Calculated properties

According to PET-MAD-S 1.6 (machine-learned potential), tetragonal AgCu2Al4 (space group I4mm, tetragonal) has a bulk elastic modulus of 98 GPa.
At the DFT-PBEsol level, a neutral Ir monovacancy (V_Ir) in tetragonal CaFeIrP2 (space group I-4m2, tetragonal) (25-atom cell) shows a DOS within ~0.4 eV of E_F of 0.485 states/eV per atom.
According to DFT (r2SCAN), a Si atom occupying a Ga lattice site (Si_Ga) (site 5 of 6) in rhombohedral ordered In0.25Ga0.75P0.875As0.125 (space group R3m, rhombohedral) (1 in 18) has a length of lattice vector a of 3.962 Å, a lattice parameter c of 77.35 Å, an avg. dopant–NN distance (4 neighbors) of 2.304 Å and a change in cell volume per atom of -0.042 %.
At the r²SCAN+SOC level, MoIr2 (space group Pnma) shows a DOS within ~0.4 eV of E_F of 0.513 states/eV per atom.